formula; symmetry; theory; remark; result
HfMgNa2Se4; P2/m; DFT-r2SCAN; -; calculated minimum direct band gap with spin-orbit coupling 1.14 eV
potassium hexachloromolybdate(IV); C2/m; r2SCAN+U+rVV10; -; magnetic moment 0.00 μB per atom
ordered Ca4Sb0.5As2.5; I-4; r2SCAN+rVV10; -; "4p orbital population per As atom (occupied states) 4.8; occupied As 4p band centre relative to E_F -1.26 eV"
Ag2Mg2F7; Fd-3m; DFT-r2SCAN; metallic, and in good metals electrons carry most of the heat; "K/μ 3.03; compressional wave velocity 5.35 km/s; speed of sound (transverse waves) 2.56 km/s; mean sound speed 2.88 km/s; Debye characteristic temperature 372 K; κ_min 1.1 W/m-K"
K3YTh2S6; C2/m; r2SCAN+rVV10; -; volume 26.3 Å³ per atom
Ta5Se8; C2/m; DFT-r2SCAN; -; volume 21.3 Å³ per atom
cesium trichlorocuprate(II); C2/c; r2SCAN+U+rVV10; -; "average Bader volume per Cs atom 36.0 Å3; average Bader volume per Cu atom 10.5 Å3; average Bader volume per Cl atom 28.3 Å3"
Sr6Ag5Ga; Immm; DFT-r2SCAN; -; "average Bader volume per Sr atom 21.4 Å3; average Bader volume per Ag atom 37.5 Å3; average Bader volume per Ga atom 38.9 Å3"
Rb3Na2ZnF9; P-3m1; DFT-r2SCAN; -; average zinc spin moment with its induced spin polarisation included 1.23 Bohr magnetons
PtY4PTe2; P2/m; r2SCAN+rVV10; -; D(E_F) 0.56 per eV per atom
C2H20CdN6O12S2; P-1; r2SCAN+rVV10; -; ΔE(VB1–VB2) 0.01 eV
ordered SrBr1.5Cl0.5; C2/m; r2SCAN+rVV10; -; "E_above_hull 46 meV atom⁻¹; atomization energy per atom 4.13 eV atom⁻¹; volumetric mass density 3.69 g cm⁻³"
Np2URb2S6; C2/m; r2SCAN+rVV10; -; formation energy per atom -1.88 eV atom⁻¹
PdCs3Br5; P4/mbm; r2SCAN+rVV10 shifted to the HSE06 gap; -; "refractive index perpendicular to the c axis at 589 nm 1.84; index of refraction along c at a wavelength of 589 nm 1.94"
Ac3Ta2O2N5; I4/mmm; DFT-r2SCAN; -; volume 15.0 Å³ per atom
C13H12N2O4; P21; r2SCAN+rVV10; -; formation energy per atom -0.22 eV atom⁻¹
Au2Rh2Ba5; Cmce; DFT-r2SCAN; -; D(E_F) 0.70 per eV per atom
Al2Cu3Ni3; Pmmm; DFT-r2SCAN; -; "electric field gradient V_zz at Al 0.36 ×10²¹ V/m²; (V_xx − V_yy)/V_zz at the Al site 0.34; Al quadrupolar coupling constant C_Q (absolute value) 1.29 MHz; highest Al NQR frequency 0.380 MHz"
PtPd6Ge2; R-3m; DFT-r2SCAN; -; "L* value 82; a* 1; CIE b* 4; C*_ab 4"
PdRh2CaB; P4/mmm; DFT-r2SCAN; -; B_0 157 GPa
VK3Te2Se2; Fmm2; r2SCAN+rVV10; -; "mean Bader charge on potassium atoms 0.80 e; mean Bader charge on vanadium atoms 1.35 e; mean Bader charge on tellurium atoms -0.96 e; mean Bader charge on selenium atoms -0.92 e"
Li3CeAs2; P-3m1; DFT-r2SCAN; -; formation energy per atom -1.15 eV atom⁻¹
TaVB2; Amm2; DFT-r2SCAN; -; "unscreened Drude plasma energy 3.98 eV; minimum principal-axis bare plasma energy ħω_p,min 3.40 eV; position of the lowest plasmon resonance 23.81 eV; −ε_1/ε_2 at 633 nm 0.04; solar-weighted absorptance of an optically thick sample 43 %; visible transmittance T_vis at a film thickness of 10 nm 27 %"
GaCu2OsSc4; R-3m; DFT-r2SCAN; -; D(E_F) 0.54 per eV per atom
SnRuY2C; P4/mmm; DFT-r2SCAN; metallic, and in good metals electrons carry most of the heat; "K/μ 2.20; compressional wave velocity 5.16 km/s; speed of sound (transverse waves) 2.75 km/s; mean sound speed 3.07 km/s; Debye characteristic temperature 338 K; κ_min 0.81 W/m-K"
Mg3RhBi; Pmma; DFT-r2SCAN; -; "4d orbital population per Rh atom (occupied states) 9.0; occupied Rh 4d band centre relative to E_F -1.89 eV; 6s orbital population per Bi atom (occupied states) 1.9; occupied Bi 6s band centre relative to E_F -11.14 eV; 6p orbital population per Bi atom (occupied states) 4.2; occupied Bi 6p band centre relative to E_F -2.89 eV"
Re4GdSi2; Pnnm; DFT-r2SCAN; -; "logarithmic volume derivative of the magnetic moment 0.03; bulk modulus under hydrostatic loading 251 GPa"
V5MnMgO12; P1; r2SCAN+U; -; "logarithmic volume derivative of the magnetic moment 0.03; bulk modulus under hydrostatic loading 81.3 GPa"
EuI2·2H2O; C2/c; DFT-r2SCAN; -; "E_above_hull 0.0 meV atom⁻¹; atomization energy per atom 3.53 eV atom⁻¹; volumetric mass density 4.58 g cm⁻³; formation energy E_f calculated with spin–orbit coupling (SOC) -1.334 eV atom⁻¹"
Rh6CrW; P4/mmm; DFT-r2SCAN; -; "mean Bader charge on tungsten atoms 1.13 e; mean Bader charge on chromium atoms 1.02 e; mean Bader charge on rhodium atoms -0.36 e"
BaNa2SiS4; I-42m; r2SCAN + SOC; -; "spin-splitting energy ΔE (VB) 0.00 meV; spin splitting of the conduction band 0.00 meV"
C14H12N2O8; P-1; r2SCAN+rVV10; -; "2p orbital population per N atom (occupied states) 3.4; N 2p-band center vs. VBM (occupied states) -6.68 eV"